DFT results

Calculations on a surface Zn atom (bonded to 3 O, and to O of the adsorbate; 1.4 Å below the adsorbate-free surface's top heavy atom) beside intact adsorbed iPrOH on hydroxylated (0001) surface of wurtzite ZnO with 5.6 bridging OH groups per nm² (0.92 nm⁻² coverage) with r²SCAN ΔSCF on r²SCAN+rVV10 geometries (remark: the slab has an unscreened polarization field; at best metastable, as a reacted form is lower; a bond of the surface opens) yield a final-state (screening) part of the Zn 2p3/2 shift (relative to the substrate's own line) of 0.14 eV.